- FeCuAl [#129]: PET-OMat-S (machine-learned potential) elastic tensor component C44 105.4 GPa, ν_H 0.289
- YGeS (101) [#129], 17.2 Å slab: DFT-LDA (remark: doubtful: it includes the strain energy of another functional's geometry) surface energy γ 1.04 J/m²
- chalcopyrite CuInS2 [I-42d], Br substituting for S, 1 in 16: r2SCAN+SOC energy of substitution 1.29 eV
- Pb3SnS4 [Pmm2], neutral Pb-on-S antisite (site 2 of 3), 32-atom cell: DFT (PBEsol) average outward movement of the atoms coordinating the defect site 0.116 Å, largest displacement of a host atom 0.195 Å